DFT results

Q: What does r2SCAN+D3(BJ) give for Ga₃In₃SSe₅ in Cm, monoclinic (remark: without LO-TO splitting)?
A: The highest phonon wavenumber at q = 0 (without LO–TO splitting) is 319 cm⁻¹.

Task: estimate the r²SCAN result for Y10PN in P2/m (remark: without LO-TO splitting).
Answer: highest phonon wavenumber at q = 0 (without LO–TO splitting) 389 cm⁻¹